First-principles data

With vdW-DF-C09, we obtain for the (100) surface plane of SrMnIrP2 (space group I-4m2, no. 119) (7.9 Å slab) a WF of 3.69 eV.
With r2SCAN, we obtain for the (10-10) surface plane of Nb2C (space group P-3m1, no. 164) (5.4 Å slab) a WF of 3.32 eV.
With HSE06, we obtain for a (001) film of TaNb2 (about 10 Å thick, with Ni for the outermost Nb) a WF of 4.62 eV.
Calculations on the (101) surface plane of Hf2AgZn2 (space group P4/mbm, no. 127) (10.2 Å slab) with r2SCAN yield a WF of 3.80 eV.
Calculations on the (100) surface plane of Sc2Zn (space group Pnma, no. 62) (12.3 Å slab) with PBEsol yield a WF of 2.99 eV.
Calculations on the (110) surface plane of La4YIn5 (space group P4/mmm, no. 123) (10.8 Å slab) with HSE06 yield a WF of 3.00 eV.
With PBEsol, we obtain for the (100) surface plane of CaRu2As2 (space group I4/mmm, no. 139) (4.2 Å slab) a WF of 4.32 eV.
With HSE06, we obtain for the (100) surface of Mn4GaAl (space group Cmmm) (5.8 Å film) a WF of 4.27 eV.
With r2SCAN, we obtain for the (010) surface of ZrMnP (space group Pnma) (7.2 Å film) (remark: doubtful) a WF of 4.02 eV.
With HSE06, we obtain for the (100) surface plane of ScRhCu2 (space group I4/mmm, no. 139) (5.5 Å slab) (remark: doubtful) a WF of 4.07 eV.
Calculations on the (11-20) surface plane of Ru5Pt (space group P-6m2, no. 187) (5.4 Å slab) with PBEsol yield a WF of 4.68 eV.
Calculations on a slab cut parallel to the (100) plane of LaTi2Ga4 (thickness ≈ 14 Å, indices referred to the ordered cell) with HSE06 yield a WF of 4.39 eV.
With r2SCAN-L, we obtain for the (001) surface plane of V3CrMn (space group Cmcm, no. 63) (8.1 Å slab) a WF of 4.68 eV.
With r2SCAN, we obtain for the (110) surface of Ti4TaAl5 (space group P4/mmm) (4.0 Å film) a WF of 4.03 eV.
Calculations on a slab cut parallel to the (110) plane of MgScRhPd (around 11 angstroms thick, outermost magnesium swapped out for lithium) with r2SCAN yield a WF of 3.92 eV.
Calculations on the (0001) surface plane of Nb2Co3Zn2 (space group R-3m, no. 166) (12.6 Å slab) with r2SCAN yield a WF of 4.67 eV.
With r2SCAN, we obtain for the (11-20) surface plane of Ba2NiZn (space group R3m, no. 160) (8.7 Å slab) a WF of 2.44 eV.
Calculations on a slab cut parallel to the (10-10) plane of MgZrAl (thickness ≈ 14 Å, indices referred to the ordered cell) with HISS yield a WF of 4.03 eV.
Calculations on the (100) surface of AgCuZn2 (space group I-4m2) (9.3 Å film) with HSE06 yield a WF of 4.19 eV.
With PBEsol, we obtain for the neutral V_Se defect (next to 1 Sn and 2 Ti) in a sheet of TiSn2Pt2Se10 (30-atom host supercell) a WF of 4.82 eV.
With r2SCAN, we obtain for the (11-20) surface plane of Pt2NiCu5 (space group R3m, no. 160) (6.6 Å slab) a WF of 4.63 eV.
Calculations on the (11-20) surface of La2YSc (space group R3m) (7.0 Å film) with PBEsol yield a WF of 2.90 eV.
With HSE06, we obtain for the (110) surface plane of Ca5Pd4Au (space group P4/mmm, no. 123) (9.9 Å slab) a WF of 2.95 eV.
With r2SCAN, we obtain for the (11-20) surface of HfTiAsP (space group P-3m1) (9.0 Å film) a WF of 4.11 eV.